DFT results

Compound & Space group & System & Method & Volume per atom [Å3/atom] \\
\hline
Sr2MnZnO2SeS & P3m1 & - & HSE06 hybrid DFT & 20.6 \\
CaInSeS & R3m & - & SevenNet-0 (machine-learned potential) & 25.5 \\
M-fergusonite LuNbO4 & - & -1% strain applied along the [010] axis & DFT (PBEsol) & 11.6 \\
La4ZnAg2In & R-3m & - & DFT (PBEsol) & 26.9 \\
CuCrTe2 & R-3m & pressure: 2 GPa & DFT (PBEsol) & 24.9 \\
CoNiFeCu & Pmm2 & - & CHGNet 0.3.0 (machine-learned potential) & 11.3 \\
GaAl6P4As3 & R3m & - & DFT (PBEsol) & 21.4 \\
InB4P3As2 & R3m & - & vdW-DF2 & 16.8 \\